When Fm-3m Mg2Sn(111) on Pm-3m BaZrO3(110) is calculated with r²SCAN+rVV10, the W$_{sep}$ is 1.01 J m-2, the shortest interfacial contact distance is 1.93 Å and the interfacial dipole energy is 0.594 eV.